Computed values

Task: estimate the DD-r²SCANH result for SrGeP2O8 (space group C2/m) (-1.2% biaxial strain in the (001) plane).
Answer: absorption edge at α = 10 μm⁻¹ 9.912 eV, power reflection coefficient at 589 nm 4.924 %, RI at 589 nm 1.570, extinction coefficient k at 589 nm 0.000, RI at 193 nm 1.651 and extinction coefficient k at 193 nm 0.000

Task: estimate the SCAN0 result for orthorhombic Rb2MgIBr3 (space group Immm) (P = 1.5 GPa).
Answer: absorption edge at α = 10 μm⁻¹ 6.814 eV, power reflection coefficient at 589 nm 6.821 %, RI at 589 nm 1.707, extinction coefficient k at 589 nm 0.000, RI at 193 nm 2.066 and extinction coefficient k at 193 nm 0.120

Q: What does HSE06+D3(BJ) give for monoclinic TeSe3O8 (space group Pm) (+2% strain along [010], no Poisson relaxation)?
A: The absorption edge at α = 10 μm⁻¹ is 5.144 eV, the power reflection coefficient at 589 nm is 12.26 %, the RI at 589 nm is 2.078, the extinction coefficient k at 589 nm is 0.000, the RI at 193 nm is 2.458 and the extinction coefficient k at 193 nm is 1.274.

Q: What does WC give for orthorhombic Ca3PSb (space group Pmmn)?
A: The absorption edge at α = 10 μm⁻¹ is 1.617 eV, the power reflection coefficient at 589 nm is 41.10 %, the RI at 589 nm is 4.090, the extinction coefficient k at 589 nm is 1.367, the RI at 193 nm is 1.121 and the extinction coefficient k at 193 nm is 1.777.

Task: estimate the M11 result for trigonal HgZn5S5Se (space group P3m1) (uniaxial strain ε = -0.8% along [0001]).
Answer: absorption edge at α = 10 μm⁻¹ 6.901 eV, power reflection coefficient at 589 nm 10.62 %, RI at 589 nm 1.967, extinction coefficient k at 589 nm 0.000, RI at 193 nm 2.293 and extinction coefficient k at 193 nm 0.000

Q: What does HSE06 give for PtSi2O4 (space group P21/c)?
A: The absorption edge at α = 10 μm⁻¹ is 3.718 eV, the power reflection coefficient at 589 nm is 16.90 %, the RI at 589 nm is 2.396, the extinction coefficient k at 589 nm is 0.005, the RI at 193 nm is 2.747 and the extinction coefficient k at 193 nm is 0.776.

Q: What does r2SCAN give for α-PbO2-type SnO2 (uniaxial strain ε = +2.4% along [001])?
A: The absorption edge at α = 10 μm⁻¹ is 4.002 eV, the power reflection coefficient at 589 nm is 13.40 %, the RI at 589 nm is 2.153, the extinction coefficient k at 589 nm is 0.060, the RI at 193 nm is 2.235 and the extinction coefficient k at 193 nm is 0.661.
In experiments on unstrained SnO2 (rutile, P42/mnm), the refractive index is 2 (approximate).

Task: estimate the LAK result for tetragonal Na2CdSiSe4 (space group I-42m).
Answer: absorption edge at α = 10 μm⁻¹ 3.138 eV, power reflection coefficient at 589 nm 17.14 %, RI at 589 nm 2.413, extinction coefficient k at 589 nm 0.008, RI at 193 nm 2.313 and extinction coefficient k at 193 nm 1.211

Task: estimate the WC result for hexagonal SrO (space group P63/mmc) (+2% isotropic strain within the (11-20) plane).
Answer: absorption edge at α = 10 μm⁻¹ 3.636 eV, power reflection coefficient at 589 nm 12.87 %, RI at 589 nm 2.119, extinction coefficient k at 589 nm 0.000, RI at 193 nm 2.141 and extinction coefficient k at 193 nm 0.574
As measured, unstrained SrO (Fm-3m) has a refractive index of 1.87 (average index).

Q: What does HSE06 give for monoclinic PbGe2Br6 (space group C2/m)?
A: The absorption edge at α = 10 μm⁻¹ is 3.868 eV, the power reflection coefficient at 589 nm is 17.78 %, the RI at 589 nm is 2.458, the extinction coefficient k at 589 nm is 0.000, the RI at 193 nm is 1.895 and the extinction coefficient k at 193 nm is 2.406.

Q: What does r²SCAN+D4 give for monoclinic ordered HgSe0.75S0.25 (space group Cc)?
A: The absorption edge at α = 10 μm⁻¹ is 2.363 eV, the RI at 589 nm is 3.553, the extinction coefficient k at 589 nm is 0.298, the RI at 193 nm is 1.224 and the extinction coefficient k at 193 nm is 1.904.

Task: estimate the WC result for cinnabar CdTe (space group P3121).
Answer: absorption edge at α = 10 μm⁻¹ 2.068 eV, power reflection coefficient at 589 nm 43.77 %, RI at 589 nm 4.843, extinction coefficient k at 589 nm 0.558, RI at 193 nm 1.084 and extinction coefficient k at 193 nm 1.956
When CdTe (F-43m) is measured, the refractive index is 2.67 (infrared).